DFT results

DFT-r2SCAN gives Lu3Pd4Zr4 in I4/mmm, #139 a density of 9.45 g/cc, a decomposition energy ΔEd (compound minus competing phases) of 66 meV per atom, an atomisation energy per atom of 5.33 eV/atom and a N(EF) of 0.62 per eV per atom.

r2SCAN+rVV10 predicts that KN2O3Ti4 in P-6m2, #187 has a density of 4.83 g/cc, a decomposition energy ΔEd (compound minus competing phases) of 34 meV per atom, an atomisation energy per atom of 6.32 eV/atom and a N(EF) of 0.33 per eV per atom.

DFT-PBEsol gives Hg4Ta13Ti3 in Pmm2, #25 a density of 15.26 g/cc and a N(EF) of 1.03 per eV per atom.

r2SCAN+rVV10 predicts that InVO2F4 in P2/c has a density of 4.47 g/cc, a decomposition energy ΔEd (compound minus competing phases) of 42 meV per atom and an atomisation energy per atom of 4.82 eV/atom.